DFT results

## o-HfO₂ (Pca2₁, #29), oxygen monovacancy next to titanium incorporated on the hafnium sublattice, charge -1, spin 1/2, on the O site with 4 Hf at a mean 2.18 Å, about C1 symmetry, nucleus: Hf with 6 O at 2.04 to 2.21 Å, 3.35 Å from the atom with the most spin
PBEsol on HSE06 geometries results
remark: hardly checked against measurements for such a metal; the electron may be partly the host's own; the isotropic part lacks core polarization
isotropic ¹⁷⁷Hf hyperfine coupling a: 2.91 MHz
axial ¹⁷⁷Hf hyperfine coupling b (A∥ = a + 2b): 1.52 MHz